Computed values

Task: estimate the r2SCAN+rVV10 result for the removal of one surface atom as SiF4(g) on Si(110):H (one H per top Si atom) after 7.2 nm⁻² of the H is displaced by F (1.25 nm² cell) (remark: not checked against measurements; an upper bound).
Answer: minimum removal energy over the sites sampled, any ligands coming from the surface 3.16 eV

Task: estimate the CCSD(T)//ωB97X-D3(BJ) result for the gas-phase abstraction TaI5 + SiH3 → TaI4 + SiH3I (remark: the same calculation in ωB97M-V missed its lab check on transition metals' reaction enthalpies; strong spin-orbit coupling is left out).
Answer: 298 K reaction enthalpy -123.0 kJ mol⁻¹

Q: What does r2SCAN meta-GGA give for a Zn atom (bonded to 4 O; 2.68 Å from the defect) at interstitial H (charge -1; as a hydroxyl; nearest metals Zn at 2.4 Å, Zn at 2.7 Å, In at 2.7 Å, In at 2.7 Å and In at 2.8 Å) in amorphous In-Ga-Zn oxide (In:Ga:Zn = 1:3:6) (remark: such values missed their lab check; a learned potential made the glass; metals trap two of the electrons, and in HSE06 such forms are almost never as stable as charge +1; includes a lasting rearrangement of the glass)?
A: The C_Q(⁶⁷Zn) is 13.9 MHz and the electric-field-gradient (EFG) asymmetry η is 0.51.

Q: What does DFT-LDA give for a bilayer of MoSSe (S-Mo-Se from the bottom) on WSe2 sliding from AbA BcB to AbA CaC stacking (sites lettered from the bottom, anions in capitals, strained to a common lattice) (remark: not checked against measurements)?
A: The peak interlayer shear stress (out of AbA BcB stacking) is 776 MPa.